Relaxed structures from a DFT study of the reaction Ge-Ge + H2S → Ge-SH + H-Ge of one molecule with one Ge-Ge bond in amorphous GeSe

They can include metastable forms, forms that only their symmetry keeps from distorting, and reference structures, such as a clean host or a free molecule. Many lattices were held, and may come from another functional. Learned potentials proposed many of the starting structures, and made any amorphous part.

A cell of the film with the gas or its products, at a minimum along the reaction's path (52 Ge, 2 H, 1 S and 52 Se atoms), relaxed in r2SCAN+rVV10:
107
Lattice="14.1155 0.3093 -0.1191 0.3107 13.9028 0.3472 -0.1155 0.3459 13.9422" pbc="T T T"
Se 0.382 1.61 0.118
Se 11.145 13.742 0.34
Ge 12.926 8.16 0.501
Se 4.307 4.936 0.596
Ge 10.896 2.142 0.691
Ge 9.466 7.201 0.657
Se 0.376 10.806 0.832
Se 11.553 6.167 0.932
Se 6.688 0.735 1.006
Ge 1.44 3.852 1.122
Ge 5.343 11.56 1.427
Ge 7.066 3.572 1.748
Se 7.506 6.159 1.669
Se 0.847 7.199 1.741
Ge 13.048 2.306 1.855
Se 9.392 9.231 1.91
Ge 3.824 9.649 2.063
Ge 1.577 13.591 2.112
Ge 11.701 9.44 2.298
Ge 9.806 12.649 2.262
Se 3.007 1.42 2.438
Ge 9.293 2.707 2.423
Ge 1.39 9.396 2.493
Se 13.746 4.315 2.871
Ge 6.795 12.861 3.102
Se 4.746 7.764 3.216
Se 11.85 11.606 3.245
Ge 5.4 2.806 3.536
Se 9.716 0.67 3.6
Se 13.597 0.679 3.561
Se 10.229 4.403 3.783
Se 2.972 11.914 4.016
Ge 4.609 13.754 4.189
Se 3.782 4.483 4.264
Se 12.426 8.1 4.304
Ge 2.393 2.563 4.606
Se 7.311 10.01 4.624
Ge 0.4 9.068 4.759
Ge 14.008 2.639 5.112
Se 7.107 3.4 5.172
Ge 5.503 8.562 5.317
Ge 11.29 2.921 5.401
Se 1.923 7.531 5.707
Ge 7.758 0.935 5.785
Se 9.091 7.116 5.756
Ge 10.739 9.344 5.855
Se 3.809 0.969 6.001
Se 14.07 11.272 5.972
Ge 2.246 11.603 6.276
Ge 6.725 6.802 6.642
Se 12.143 4.893 6.845
Ge 3.977 9.912 6.834
Ge 7.623 10.734 6.856
Se 9.456 12.308 7.031
Ge 5.969 4.401 7.087
Se -0.016 0.302 7.168
Se 9.624 2.105 7.161
Se 5.514 11.731 7.376
Se 2.366 4.788 7.499
Ge 10.064 5.908 7.616
Ge 0.783 6.695 7.815
Ge 8.416 4.09 7.865
Se 12.066 8.964 7.931
Ge 2.646 13.483 7.942
Se 6.582 0.544 8.144
Ge 8.29 9.203 8.708
Se 6.417 7.696 8.897
Ge 13.863 1.745 9.189
Ge 10.366 7.833 9.157
Ge 3.224 9.597 9.243
Ge 8.579 12.907 9.201
Ge 12.247 3.773 9.266
Ge 5.696 2.547 9.572
Se 1.071 10.832 9.556
Ge 1.977 4.082 9.701
Se 2.035 1.77 10.024
Ge 12.158 12.367 10.032
Se 7.849 3.917 10.231
Se 13.925 5.261 10.187
Se 2.317 7.604 10.266
Se 8.222 10.891 10.439
Se 10.215 14.078 10.478
Se 4.519 11 10.726
Se 4.083 4.625 10.865
Se 5.729 0.671 11.23
Se 13.653 14.008 11.21
Ge 0.664 9.1 11.318
Ge 2.391 12.428 11.289
Ge 10.948 6.897 11.435
Ge 12.44 8.928 11.924
Ge 8.804 2.619 12.07
Se 11.833 11.212 12.207
Se 8.854 7.895 12.309
Ge 5.539 9.339 12.371
Se 10.894 3.66 12.557
Ge 8.88 13.957 12.746
H 13.595 4.822 12.875
H 2.176 3.325 12.958
Ge 3.696 3.589 12.99
Ge 1.779 10.585 12.961
Ge 4.793 1.323 13.305
Se 6.968 3.836 13.254
Ge 6.212 6.32 13.315
S 0.293 5.496 13.417
Se 3.434 8.95 13.767
Se 6.734 10.91 13.862
Se 3.63 13.309 14.07

A cell of the film after the reaction (52 Ge, 2 H, 1 S and 52 Se atoms), relaxed in r2SCAN+rVV10:
107
Lattice="14.1155 0.3093 -0.1191 0.3107 13.9028 0.3472 -0.1155 0.3459 13.9422" pbc="T T T"
Se 0.381 1.621 0.101
Se 11.138 13.738 0.346
Ge 12.934 8.166 0.503
Se 4.3 4.941 0.609
Ge 10.907 2.137 0.692
Ge 9.48 7.205 0.65
Se 0.38 10.815 0.84
Se 11.562 6.171 0.939
Se 6.713 0.719 1.007
Ge 1.454 3.859 1.099
Ge 5.354 11.544 1.422
Se 7.525 6.176 1.703
Se 0.855 7.207 1.741
Ge 13.063 2.325 1.848
Ge 7.108 3.626 1.763
Se 9.403 9.249 1.882
Ge 3.828 9.641 2.06
Ge 1.582 13.609 2.101
Ge 11.709 9.446 2.299
Ge 9.806 12.645 2.273
Se 3.02 1.435 2.419
Ge 9.318 2.707 2.432
Ge 1.395 9.401 2.499
Se 13.776 4.334 2.854
Ge 6.805 12.843 3.096
Se 4.725 7.746 3.217
Se 11.851 11.608 3.257
Ge 5.434 2.81 3.514
Se 9.724 0.666 3.608
Se 13.609 0.702 3.558
Se 10.29 4.381 3.793
Se 2.977 11.93 4.001
Ge 4.621 13.766 4.172
Se 3.817 4.482 4.274
Se 12.428 8.1 4.302
Ge 2.413 2.573 4.59
Se 7.314 9.986 4.615
Ge 0.401 9.073 4.766
Ge 14.035 2.661 5.109
Se 7.147 3.405 5.149
Ge 5.5 8.545 5.311
Ge 11.313 2.898 5.435
Se 1.919 7.54 5.728
Ge 7.76 0.933 5.771
Se 9.076 7.093 5.757
Ge 10.724 9.327 5.846
Se 3.818 0.975 5.988
Se 14.072 11.286 5.966
Ge 2.252 11.613 6.26
Ge 6.711 6.781 6.641
Ge 3.964 9.903 6.819
Ge 7.615 10.722 6.846
Se 12.137 4.89 6.862
Se 9.443 12.298 7.04
Ge 5.965 4.37 7.06
Se 0 0.321 7.159
Se 9.617 2.091 7.174
Se 5.508 11.72 7.36
Se 2.368 4.798 7.511
Ge 10.048 5.895 7.624
Ge 0.769 6.693 7.835
Ge 8.405 4.073 7.873
Se 12.049 8.962 7.923
Ge 2.659 13.489 7.932
Se 6.56 0.542 8.139
Ge 8.272 9.193 8.703
Se 6.401 7.684 8.891
Ge 13.865 1.747 9.189
Ge 10.351 7.831 9.152
Ge 3.2 9.601 9.228
Ge 8.547 12.9 9.206
Ge 12.244 3.769 9.277
Ge 5.677 2.529 9.577
Se 1.049 10.838 9.556
Ge 1.979 4.082 9.71
Se 2.036 1.771 10.037
Ge 12.122 12.367 10.043
Se 7.824 3.9 10.235
Se 13.924 5.257 10.193
Se 2.296 7.608 10.257
Se 8.199 10.875 10.437
Se 10.175 14.067 10.495
Se 4.498 11.002 10.711
Se 4.087 4.632 10.869
Se 5.739 0.659 11.241
Se 13.641 14.005 11.202
Ge 0.654 9.106 11.323
Ge 2.371 12.428 11.281
Ge 10.949 6.901 11.429
Ge 12.433 8.934 11.929
Ge 8.793 2.624 12.082
Se 11.817 11.214 12.22
Se 8.846 7.874 12.305
Ge 5.522 9.334 12.349
Se 10.89 3.659 12.558
Ge 8.843 13.966 12.773
H 13.583 4.859 12.882
H 2.199 3.306 12.957
Ge 3.716 3.586 12.996
Ge 1.775 10.59 12.965
Ge 4.808 1.312 13.322
Se 6.969 3.857 13.273
S 0.308 5.518 13.404
Ge 6.199 6.339 13.352
Se 3.424 8.949 13.762
Se 6.731 10.89 13.846
Se 3.64 13.299 14.075

A cell of the film after the gas was taken out (52 Ge and 52 Se atoms), relaxed in r2SCAN+rVV10:
104
Lattice="14.1155 0.3093 -0.1191 0.3107 13.9028 0.3472 -0.1155 0.3459 13.9422" pbc="T T T"
Ge 12.95 8.155 0.426
Se 10.902 13.617 0.43
Ge 9.557 7.082 0.587
Se 4.29 5.088 0.675
Ge 10.838 2.004 0.77
Se 0.467 10.741 0.844
Se 11.673 6.104 0.894
Se 6.843 0.614 1.017
Ge 1.44 3.346 0.968
Ge 5.442 11.436 1.392
Se 0.9 7.044 1.471
Ge 13.058 2.106 1.811
Se 7.636 6.102 1.769
Se 9.451 9.15 1.794
Ge 7.161 3.594 1.856
Ge 3.93 9.497 1.955
Ge 1.766 13.376 2.123
Ge 11.74 9.368 2.275
Se 2.911 1.556 2.352
Ge 1.491 9.196 2.377
Ge 9.753 12.59 2.443
Ge 9.344 2.628 2.568
Se 13.864 4.162 2.677
Ge 6.932 12.737 3.061
Se 4.772 7.624 3.203
Se 11.843 11.518 3.276
Se 13.611 0.571 3.576
Ge 5.422 2.829 3.552
Se 9.731 0.59 3.749
Se 10.431 4.285 3.878
Se 3.231 12.008 3.905
Se 12.479 8.002 4.249
Ge 4.877 14.056 4.18
Se 3.77 4.465 4.285
Ge 2.326 2.572 4.593
Se 7.4 9.91 4.579
Ge 0.481 8.941 4.674
Ge 13.945 2.513 5.135
Se 7.125 3.413 5.188
Ge 5.532 8.525 5.264
Ge 11.321 2.857 5.653
Se 9.078 7.009 5.759
Se 1.934 7.475 5.819
Ge 10.727 9.254 5.767
Se 14.139 11.239 5.757
Ge 7.673 0.92 5.893
Se 3.78 1.059 6.03
Ge 2.285 11.656 6.076
Ge 6.697 6.766 6.638
Ge 3.985 9.948 6.711
Ge 7.645 10.718 6.8
Se 9.435 12.323 7.042
Ge 5.893 4.382 7.08
Se 12.144 4.867 7.079
Se -0.004 0.362 7.187
Se 9.526 2.107 7.295
Se 5.546 11.745 7.252
Se 2.188 4.702 7.571
Ge 10.005 5.875 7.689
Ge 0.707 6.686 7.905
Se 12.027 8.982 7.863
Ge 2.665 13.46 7.857
Ge 8.313 4.094 7.981
Se 6.495 0.552 8.223
Ge 8.251 9.201 8.677
Se 6.395 7.689 8.879
Ge 10.328 7.866 9.113
Ge 3.185 9.676 9.121
Ge 8.507 12.907 9.213
Ge 13.928 1.793 9.261
Se 1.031 10.896 9.499
Ge 12.346 3.84 9.589
Ge 5.579 2.614 9.713
Ge 2.04 4.07 9.821
Ge 12.041 12.402 10.035
Se 2.118 1.736 10.087
Se 2.285 7.659 10.123
Se 7.753 3.969 10.354
Se 8.19 10.858 10.416
Se 4.494 11.051 10.616
Se 10.093 14.046 10.556
Se 14.113 5.212 10.657
Se 4.112 4.736 10.889
Ge 0.647 9.142 11.246
Ge 2.358 12.451 11.247
Se 13.635 13.985 11.186
Ge 10.99 6.904 11.335
Se 5.627 0.729 11.351
Ge 12.417 8.964 11.862
Ge 8.664 2.593 12.166
Ge 5.567 9.327 12.184
Se 11.783 11.221 12.213
Se 8.871 7.756 12.265
Se 10.784 3.572 12.667
Ge 8.546 13.954 12.824
Ge 1.82 10.578 12.904
Ge 3.287 3.785 13.081
Se 6.839 3.799 13.388
Ge 4.717 1.45 13.489
Ge 6.175 6.31 13.457
Se 3.484 8.912 13.616
Se 6.784 10.819 13.751
Se 0.159 1.759 13.904
Se 3.692 13.182 14.149

A cell of the film with the gas or its products, at a minimum along the reaction's path (52 Ge, 2 H, 1 S and 52 Se atoms), relaxed in r2SCAN+rVV10:
107
Lattice="14.0916 0.0484 0.2731 0.0524 14.2498 0.4409 0.2779 0.4466 14.1601" pbc="T T T"
Se 13.648 0.522 0.373
Se 2.921 1.4 0.377
Se 6.096 2.051 0.358
Ge 0.813 6.357 0.7
Ge 3.332 6.719 0.651
Ge 0.782 2.437 0.763
Se 8.712 13.452 1.031
Ge 8.125 3.301 1.11
Se 2.125 10.802 1.298
Se 11.464 3.342 1.643
Ge 8.867 1.049 2.003
Ge 3.338 8.857 2.085
Ge 4.513 1.527 2.425
Se 5.598 9.631 2.497
Se 3.607 5.136 2.61
Ge 6.012 6.252 2.596
Ge 8.569 11.614 2.645
Ge 13.17 6.51 2.834
Se 12.703 8.848 2.893
Se 4.54 13.268 2.886
Ge 11.077 1.413 3.03
Se 0.616 2.709 3.114
Se 0.918 13.185 3.127
Se 8.862 7.757 3.286
Se 7.381 4.148 3.352
Ge 11.533 4.775 3.528
Ge 13.416 0.683 3.621
Ge 6.641 12.809 3.875
Se 7.462 0.762 4.021
Ge 9.249 5.559 4.106
Se 10.349 12.512 4.253
Se 2.338 8.437 4.35
Se 0.225 5.923 4.691
Ge 5.8 9.171 4.833
Ge 3.211 6.07 4.997
Se 5.738 6.694 5.052
Se 10.466 2.016 5.241
Ge 12.114 8.875 5.221
Ge 8.254 9.082 5.22
Se 3.322 0.781 5.338
Ge 1.559 13.348 5.42
Ge 12.822 3.869 5.505
Ge 10.251 10.474 5.563
Se 13.623 0.352 5.966
Se 13.735 10.524 5.958
Ge 3.691 9.603 6.068
Se 6.413 12.163 6.202
Ge 9.199 14.061 6.157
Ge 9.005 5.641 6.547
Ge 1.797 2.302 6.809
Ge 13.078 7.138 6.872
Ge 2.699 11.73 6.955
Se 11.371 5.245 7.19
Se 8.667 7.874 7.234
Ge 4.521 13.377 7.238
Se 3.831 3.494 7.807
Se 4.181 8.233 7.926
Se 10.337 10.888 7.856
Se 7.057 0.95 8.037
Ge 7.565 4.219 8.113
Ge 12.943 10.818 8.182
Ge 2.136 6.764 8.274
Se 10.505 1.379 8.534
Se 1.476 0.567 8.62
S 12.177 13.104 8.655
Ge 1.171 11.102 8.791
H 13.219 13.745 9.27
Se 13.596 3.866 9.365
Ge 1.107 8.727 9.486
Ge 4.962 14.336 9.532
Se 12.764 8.835 9.587
Ge 9.535 4.316 9.7
Se 6.559 6.004 9.679
Ge 8.528 1.012 9.818
H 11.632 12.728 9.835
Se 5.649 11.939 9.922
Ge 11.513 2.976 10.014
Ge 3.056 3.737 10.002
Ge 1.007 2.275 10.181
Se 2.781 5.99 10.574
Se 10.283 6.383 10.605
Ge 8.781 9.969 10.695
Ge 8.178 7.479 10.913
Ge 1.025 11.939 11.177
Se 4.716 2.679 11.369
Se 8.374 2.942 11.47
Ge 6.428 4.55 11.731
Se 8.895 13.394 11.671
Ge 1.466 9.547 11.823
Ge 6.743 12.338 11.939
Se 2.666 13.346 12.136
Ge 13.671 1.089 12.164
Se 11.581 2.191 12.235
Se 13.077 13.065 12.167
Se 10.771 9.661 12.323
Ge 12.296 7.605 12.388
Se 3.807 9.602 12.369
Se 7.317 10.187 12.689
Se 7.769 6.947 13.323
Ge 9.674 5.219 13.365
Se 0.812 4.746 13.479
Ge 3.691 11.726 13.518
Ge 4.414 3.891 13.674
Se 14.145 8.749 13.919
Se 5.652 13.044 13.94
Ge 9.401 8.841 14.298
Se 11.161 6.883 14.557

A cell of the film with the gas or its products, at a minimum along the reaction's path (52 Ge, 2 H, 1 S and 52 Se atoms), relaxed in r2SCAN+rVV10:
107
Lattice="14.0916 0.0484 0.2731 0.0524 14.2498 0.4409 0.2779 0.4466 14.1601" pbc="T T T"
Se 13.585 0.605 0.413
Se 2.895 1.459 0.368
Se 6.08 2.186 0.361
Se 10.827 6.457 0.464
Ge 0.918 6.384 0.741
Ge 3.458 6.732 0.67
Ge 0.753 2.477 0.793
Se 8.663 13.549 0.95
Ge 8.124 3.404 1.125
Se 2.19 10.771 1.296
Se 11.488 3.402 1.63
Ge 8.847 1.128 1.942
Ge 3.462 8.876 2.111
Ge 4.497 1.574 2.408
Se 5.673 9.729 2.613
Ge 8.558 11.693 2.555
Se 3.765 5.177 2.658
Ge 6.129 6.348 2.669
Se 4.539 13.327 2.768
Ge 13.281 6.534 2.867
Se 12.76 8.858 2.9
Ge 11.068 1.453 2.965
Se 0.818 13.115 3.133
Se 0.608 2.639 3.169
Se 7.506 4.271 3.407
Se 8.991 7.941 3.38
Ge 11.613 4.825 3.522
Ge 13.349 0.632 3.642
Ge 6.614 12.868 3.799
Se 7.419 0.838 3.934
Ge 9.375 5.719 4.146
Se 10.359 12.609 4.121
Se 2.43 8.416 4.333
Se 0.316 5.911 4.715
Ge 3.353 6.096 5.037
Ge 5.863 9.279 4.96
Se 5.865 6.775 5.133
Se 10.437 2.091 5.161
Ge 12.142 8.86 5.221
Se 3.194 0.719 5.266
Ge 8.357 9.229 5.345
Ge 1.423 13.253 5.435
Ge 12.899 3.872 5.479
Ge 10.394 10.644 5.546
Se 13.943 10.269 6.018
Ge 9.192 14.159 6.047
Ge 3.671 9.59 6.127
Se 6.33 12.22 6.124
Se 13.519 14.465 6.429
Ge 9.14 5.783 6.6
Ge 1.719 2.223 6.8
Ge 13.114 7.132 6.895
Ge 2.621 11.709 7
Se 11.451 5.201 7.231
Ge 4.427 13.393 7.199
Se 8.93 8.042 7.331
Se 10.711 11.554 7.73
Se 3.742 3.436 7.79
Se 6.89 0.969 7.978
Ge 7.646 4.28 8.023
Se 4.081 8.178 7.968
Ge 12.972 10.765 8.134
Se 10.277 1.351 8.298
Ge 2.017 6.72 8.25
Se 1.533 0.426 8.549
H 12.232 13.817 8.632
Ge 1.082 11.154 8.897
Se 13.551 3.612 9.338
Ge 1.001 8.705 9.453
Se 12.643 8.804 9.489
Ge 4.863 14.299 9.512
Se 6.626 6.012 9.59
Ge 8.404 0.976 9.708
Ge 9.565 4.222 9.673
Se 5.585 11.884 9.811
Ge 11.449 2.724 9.903
S 12.601 13.473 9.881
Ge 2.956 3.636 9.986
Ge 0.963 2.042 10.17
H 11.336 13.188 10.249
Se 2.639 5.9 10.54
Se 10.398 6.246 10.612
Ge 8.933 9.893 10.592
Ge 8.317 7.407 10.836
Se 4.673 2.668 11.35
Se 8.32 2.893 11.405
Ge 0.979 11.81 11.353
Ge 6.409 4.543 11.643
Se 8.83 13.375 11.576
Ge 1.481 9.417 11.827
Ge 6.722 12.241 11.806
Se 11.455 1.872 12.103
Se 2.708 13.239 12.088
Ge 13.601 0.865 12.2
Se 3.82 9.486 12.354
Se 10.791 9.627 12.358
Ge 12.299 7.556 12.496
Se 7.316 10.069 12.467
Se 13.188 12.739 12.809
Se 7.79 6.876 13.222
Ge 9.725 5.178 13.38
Se 0.803 4.808 13.532
Ge 3.725 11.634 13.488
Ge 4.37 3.948 13.62
Se 5.708 12.93 13.853
Se 14.185 8.742 13.971
Ge 9.294 8.823 14.254

A cell of the film with the gas or its products, at a minimum along the reaction's path (52 Ge, 2 H, 1 S and 52 Se atoms), relaxed in r2SCAN+rVV10:
107
Lattice="14.0916 0.0484 0.2731 0.0524 14.2498 0.4409 0.2779 0.4466 14.1601" pbc="T T T"
Se 6.126 2.2 0.319
Se 2.952 1.655 0.449
Se 13.716 0.731 0.47
Se 10.587 6.435 0.457
Ge 0.733 6.552 0.725
Ge 3.25 6.885 0.759
Ge 0.797 2.616 0.94
Se 8.699 13.717 0.881
Ge 8.067 3.42 1.223
Se 2.093 10.9 1.307
Se 11.568 3.402 1.693
Ge 8.911 1.186 2.004
Ge 3.231 8.979 2.218
Ge 8.563 11.733 2.333
Ge 4.618 1.62 2.439
Se 5.503 9.733 2.569
Se 3.492 5.281 2.699
Ge 5.923 6.332 2.673
Se 4.552 13.387 2.765
Ge 13.112 6.671 2.857
Se 12.776 9.033 3.018
Ge 11.096 1.51 3.111
Se 8.837 7.785 3.215
Se 0.644 2.718 3.309
Se 0.841 13.178 3.285
Se 7.276 4.227 3.451
Ge 11.507 4.881 3.537
Ge 6.667 12.878 3.706
Ge 13.395 0.713 3.815
Se 7.448 0.828 3.945
Se 10.393 12.501 3.899
Ge 9.208 5.614 4.109
Se 2.268 8.625 4.529
Se 0.246 5.959 4.599
Ge 5.779 9.242 4.876
Ge 3.089 6.204 5.099
Se 5.67 6.779 5.128
Ge 8.229 9.123 5.115
Se 3.3 0.89 5.277
Se 10.413 2.138 5.312
Ge 12.096 8.994 5.315
Ge 10.171 10.582 5.295
Ge 12.819 3.963 5.493
Ge 1.544 13.405 5.555
Se 6.434 12.231 6.045
Ge 9.201 14.114 6.08
Se 13.586 0.335 6.171
Ge 3.743 9.732 6.175
Se 13.48 10.708 6.414
Ge 9.056 5.76 6.549
Ge 13.165 7.211 6.848
Ge 1.841 2.401 6.872
Ge 2.846 11.872 7.06
Ge 4.644 13.568 7.123
Se 11.417 5.39 7.19
Se 8.713 8.013 7.18
Se 9.878 11.327 7.539
Se 7.541 0.749 7.809
Se 3.817 3.809 7.778
Ge 7.61 4.108 7.857
Se 4.147 8.407 8.078
Ge 2.051 7.055 8.332
Ge 11.989 10.548 8.276
H 14.253 12.305 8.47
Se 1.812 0.71 8.741
Se 11.148 0.672 8.743
Ge 5.191 0.369 8.9
Ge 1.27 11.463 8.902
Se 13.643 3.813 9.179
Se 12.505 8.491 9.414
Ge 0.826 9.037 9.412
Ge 9.562 3.944 9.47
Se 6.582 5.735 9.537
Ge 8.935 0.543 9.658
Ge 11.635 2.736 9.829
Se 5.424 12.169 9.825
Ge 3.048 4.027 9.983
S 12.082 11.913 10.013
Ge 1.123 2.457 10.181
Ge 8.796 9.639 10.414
Se 10.286 5.939 10.572
Se 2.73 6.258 10.619
Ge 8.236 7.158 10.736
H 12.388 10.895 10.844
Se 8.485 2.455 11.191
Ge 1.073 12.236 11.318
Se 4.58 2.837 11.429
Se 8.962 12.889 11.518
Ge 6.668 4.207 11.576
Ge 1.189 9.764 11.815
Ge 6.708 12.124 11.776
Se 7.006 9.809 12.124
Se 11.737 2.535 12.199
Ge 13.813 1.432 12.276
Se 10.539 9.468 12.285
Se 3.548 9.642 12.255
Se 2.775 13.507 12.345
Se 13.198 13.451 12.302
Ge 12.113 7.467 12.482
Se 7.591 6.709 13.118
Ge 9.566 5.078 13.427
Ge 3.705 11.703 13.533
Se 0.84 4.894 13.596
Ge 4.43 4.116 13.739
Se 13.927 8.828 13.888
Se 5.838 12.762 13.908
Ge 8.956 8.722 14.126

A cell of the film after the reaction (52 Ge, 2 H, 1 S and 52 Se atoms), relaxed in r2SCAN+rVV10:
107
Lattice="14.0916 0.0484 0.2731 0.0524 14.2498 0.4409 0.2779 0.4466 14.1601" pbc="T T T"
Se 6.091 2.176 0.346
Se 13.667 0.656 0.419
Se 2.921 1.609 0.396
Se 10.629 6.483 0.496
Ge 3.313 6.803 0.706
Ge 0.761 2.583 0.812
Ge 0.782 6.461 0.777
Se 8.687 13.656 0.906
Ge 8.081 3.397 1.18
Se 2.135 10.855 1.394
Se 11.463 3.417 1.664
Ge 8.853 1.153 1.998
Ge 3.315 8.909 2.174
Ge 4.543 1.612 2.437
Ge 8.531 11.705 2.399
Ge 5.964 6.321 2.638
Se 5.557 9.713 2.606
Se 3.58 5.213 2.694
Se 4.508 13.371 2.78
Ge 13.151 6.591 2.923
Se 12.666 8.92 2.968
Ge 11.045 1.499 3.058
Se 0.608 2.796 3.169
Se 0.835 13.235 3.194
Se 8.858 7.861 3.306
Se 7.343 4.242 3.413
Ge 11.509 4.846 3.547
Ge 13.38 0.784 3.657
Ge 6.617 12.863 3.727
Se 7.405 0.814 3.953
Se 10.352 12.51 3.979
Ge 9.234 5.661 4.123
Se 2.285 8.497 4.391
Se 0.183 5.989 4.782
Ge 5.748 9.269 4.938
Ge 3.222 6.151 5.105
Se 5.729 6.764 5.099
Ge 8.21 9.146 5.243
Se 3.223 0.802 5.293
Se 10.39 2.095 5.276
Ge 12.022 8.909 5.27
Ge 10.18 10.596 5.411
Ge 12.796 3.907 5.506
Ge 1.392 13.405 5.51
Se 13.426 0.389 5.992
Ge 3.594 9.638 6.135
Se 13.698 10.474 6.128
Se 6.356 12.179 6.052
Ge 9.187 14.105 6.082
Ge 9.002 5.739 6.563
Ge 1.787 2.325 6.87
Ge 12.999 7.189 6.936
Ge 2.647 11.817 6.997
Ge 4.522 13.446 7.146
Se 11.339 5.252 7.196
Se 8.751 7.994 7.263
Se 10.149 11.398 7.659
Se 7.43 0.761 7.847
Se 3.766 3.697 7.771
Ge 7.572 4.125 7.936
Se 3.974 8.101 7.882
Ge 12.428 10.854 8.066
Ge 1.831 6.863 8.414
Se 1.742 0.612 8.715
Se 11.015 0.607 8.775
S 13.426 12.674 8.77
Se 13.604 3.727 9.216
Ge 1.861 11.114 9.217
Ge 5.17 14.529 9.362
Ge 9.57 3.99 9.506
Se 6.615 5.814 9.582
Ge 0.88 8.901 9.608
Se 12.548 9.085 9.637
Ge 8.813 0.615 9.708
H 3.284 10.725 9.726
Ge 11.579 2.666 9.838
Se 5.578 12.12 9.899
Ge 3.031 3.888 9.992
H 12.944 12.683 10.046
Ge 1.079 2.329 10.184
Ge 8.868 9.698 10.491
Se 10.383 5.987 10.559
Se 2.731 6.118 10.629
Ge 8.328 7.198 10.772
Se 8.448 2.567 11.261
Se 4.626 2.737 11.379
Ge 1.167 12.062 11.422
Ge 6.6 4.281 11.606
Se 9.016 12.991 11.597
Ge 6.794 12.149 11.884
Ge 1.306 9.627 11.992
Ge 13.734 1.212 12.206
Se 11.675 2.336 12.19
Se 7.069 9.825 12.207
Se 13.184 13.154 12.292
Se 10.573 9.609 12.403
Se 2.8 13.433 12.419
Se 3.659 9.524 12.498
Ge 12.127 7.585 12.564
Se 7.679 6.732 13.135
Ge 9.656 5.103 13.438
Se 0.755 4.888 13.534
Ge 3.769 11.671 13.643
Ge 4.433 4.054 13.67
Se 13.977 8.801 14.037
Se 5.885 12.772 14.005
Ge 8.935 8.805 14.17

A cell of the film after the gas was taken out (52 Ge and 52 Se atoms), relaxed in r2SCAN+rVV10:
104
Lattice="14.0916 0.0484 0.2731 0.0524 14.2498 0.4409 0.2779 0.4466 14.1601" pbc="T T T"
Se 13.619 0.598 0.418
Se 2.923 1.536 0.429
Se 6.103 2.188 0.359
Se 10.608 6.424 0.456
Ge 0.83 6.444 0.747
Ge 3.369 6.824 0.688
Ge 0.751 2.488 0.858
Se 8.663 13.619 0.994
Ge 8.108 3.394 1.206
Se 2.13 10.834 1.372
Se 11.459 3.394 1.72
Ge 8.847 1.146 2.054
Ge 3.384 8.93 2.176
Ge 4.572 1.588 2.447
Ge 8.595 11.702 2.535
Se 5.62 9.75 2.628
Se 3.69 5.256 2.666
Ge 6.069 6.397 2.683
Se 4.577 13.352 2.78
Ge 13.235 6.589 2.908
Se 12.735 8.915 2.978
Ge 11.03 1.496 3.139
Se 0.587 2.693 3.225
Se 0.803 13.192 3.198
Se 7.444 4.311 3.442
Se 8.968 7.996 3.373
Ge 11.57 4.879 3.555
Ge 13.334 0.692 3.767
Ge 6.652 12.872 3.817
Se 7.419 0.835 4.031
Ge 9.326 5.77 4.138
Se 10.432 12.56 4.065
Se 2.388 8.481 4.416
Se 0.288 5.956 4.733
Ge 5.841 9.312 4.971
Ge 3.298 6.14 5.069
Se 5.823 6.808 5.151
Se 3.235 0.798 5.269
Ge 12.151 8.928 5.305
Ge 8.337 9.265 5.348
Se 10.415 2.107 5.361
Ge 12.855 3.935 5.511
Ge 1.454 13.347 5.485
Ge 10.38 10.689 5.581
Se 13.51 0.268 6.114
Se 13.912 10.404 6.074
Se 6.32 12.197 6.13
Ge 3.684 9.668 6.168
Ge 9.212 14.128 6.161
Ge 9.1 5.803 6.582
Ge 1.775 2.295 6.845
Ge 13.127 7.194 6.943
Ge 2.642 11.799 7.039
Se 11.428 5.305 7.222
Ge 4.483 13.478 7.191
Se 8.841 8.044 7.335
Se 3.809 3.589 7.783
Ge 7.636 4.122 7.833
Se 10.653 11.635 7.78
Se 7.382 0.718 7.883
Se 4.104 8.297 8.037
Ge 12.929 10.889 8.178
Ge 2.045 6.867 8.33
Se 1.675 0.539 8.658
Se 11.047 0.538 8.781
Ge 1.082 11.279 8.929
Se 13.613 3.688 9.205
Ge 5.106 14.501 9.414
Ge 9.573 3.934 9.464
Se 6.607 5.727 9.514
Ge 0.909 8.83 9.503
Se 12.569 8.886 9.463
Ge 8.821 0.536 9.688
Ge 11.586 2.623 9.818
Se 5.366 12.036 9.837
Ge 3.027 3.815 9.981
Ge 1.062 2.257 10.165
Ge 8.813 9.664 10.431
Se 10.351 5.934 10.539
Se 2.752 6.058 10.6
Ge 8.292 7.148 10.715
Se 8.465 2.501 11.214
Ge 0.917 12.034 11.327
Se 4.608 2.699 11.421
Ge 6.62 4.209 11.563
Se 8.886 12.902 11.564
Ge 6.649 12.066 11.784
Ge 1.223 9.596 11.868
Se 12.986 13.223 12.091
Ge 13.692 1.181 12.198
Se 11.679 2.385 12.183
Se 7.014 9.767 12.163
Se 10.563 9.531 12.309
Se 3.575 9.568 12.337
Se 2.611 13.374 12.283
Ge 12.117 7.499 12.507
Se 7.639 6.688 13.092
Ge 9.611 5.062 13.403
Ge 3.643 11.664 13.544
Se 0.79 4.817 13.584
Ge 4.389 4.011 13.697
Se 5.749 12.761 13.882
Se 13.971 8.742 13.977
Ge 8.958 8.73 14.117
